* RbPbBi [Pnma]: HSE06 computed Eg^dir 1.33 eV, computed Eg (with SOC) 1.07 eV
* Cu₄O [Pmma]: r2SCAN computed band gap 0.00 eV
* BiSe₂ [C2/m]: r2SCAN+rVV10 mean atomic volume 27.8 Å³ per atom
* BaFeZnP2 [P4/nmm]: r2SCAN density 5.26 g cm⁻³, formation energy with respect to competing phases 13 meV atom⁻¹, energy of cohesion 3.80 eV atom⁻¹, total DOS at the Fermi energy 0.05 per eV per atom
* ZrRu2O7 [Cmmm]: r2SCAN+rVV10 density 5.39 g cm⁻³, formation energy with respect to competing phases 182 meV atom⁻¹, energy of cohesion 5.64 eV atom⁻¹
* Si4ON5H [Cm]: diffusion Monte Carlo on cohesion (with LDA's fixed nodes) DMC cohesive energy 5.84 eV atom⁻¹
* tetragonal BaC2 [I4/mmm]: r2SCAN density 3.86 g cm⁻³, formation energy with respect to competing phases 51 meV atom⁻¹, energy of cohesion 5.84 eV atom⁻¹; vs expt.: density 3.9 g/cm³ (X-ray density)
* Ba₂V₃MoAs₄ [P4/nmm]: r2SCAN mean atomic volume 22.1 Å³ per atom
* CuAu3Te4 [C2/m], (10-1) surface: r2SCAN+rVV10 (remark: perhaps lowered by a distortion) surface energy 0.31 J/m2
* CaIr₂O₅ [Pm]: r2SCAN (remark: the magnetic order is undecided) net magnetic moment μ 0.02 Bohr magnetons per atom
* AgInO(AsO₄) [C2/m]: r2SCAN+rVV10 density 5.35 g cm⁻³, formation energy with respect to competing phases 116 meV atom⁻¹, energy of cohesion 4.07 eV atom⁻¹
* PtC [P2₁/m]: r2SCAN+rVV10 density 14.17 g cm⁻³, formation energy with respect to competing phases 76 meV atom⁻¹, energy of cohesion 6.84 eV atom⁻¹, total DOS at the Fermi energy 0.84 per eV per atom
* CF₄ [C2/c]: r2SCAN+rVV10 formation energy per atom -2.03 eV atom⁻¹
* Mn2VI6 [Pnnm]: r2SCAN+U+rVV10 density 5.17 g cm⁻³, formation energy with respect to competing phases 68 meV atom⁻¹
* YNbF6 [Pm]: r2SCAN mean atomic volume 14.6 Å³ per atom
* Ni₂MoO₆ [P3̄]: r2SCAN+U net magnetic moment μ 0.00 Bohr magnetons per atom